First-principles data

formula  system  method  remark  zero-point energy [eV]
gaseous Co(CO)(NO)(PMe3)⁺  doublet, cation of: carbonyl(nitrosyl)(trimethylphosphine)cobalt  ωB97X-D3(BJ)  -  3.548
gaseous AlMe2(hmds)⁻  doublet, anion of: (bis(trimethylsilyl)amido)dimethylaluminium  ωB97X-D3(BJ)  the ion is at best metastable  8.178
gaseous NbF5(thf)  name: pentafluoro(tetrahydrofuran)niobium  ωB97X-D3(BJ)  -  3.585
gaseous Sc(OH)(OEt)2⁺  doublet, cation of: diethoxo(hydroxo)scandium  ωB97X-D3(BJ)  -  4.108
gaseous CoCp(NMe3)  name: (cyclopentadienyl)(trimethylamine)cobalt  ωB97X-D3(BJ)  -  5.637
gaseous LaCl2(NiPr2)⁺  doublet, cation of: dichloro(diisopropylamido)lanthanum  ωB97X-D3(BJ)  -  5.353
gaseous SbCl2(OtBu)⁻  doublet, anion of: (tert-butoxo)dichloroantimony  ωB97X-D3(BJ)  -  3.472
gaseous TiCl3(hmds)⁺  doublet, cation of: (bis(trimethylsilyl)amido)trichlorotitanium  ωB97X-D3(BJ)  -  6.401
gaseous IrCp(vtms)(CO)  name: carbonyl(cyclopentadienyl)(vinyltrimethylsilane)iridium  ωB97X-D3(BJ)  -  6.847
gaseous YCp2H⁻  doublet, anion of: bis(cyclopentadienyl)hydridoyttrium  ωB97X-D3(BJ)  -  4.686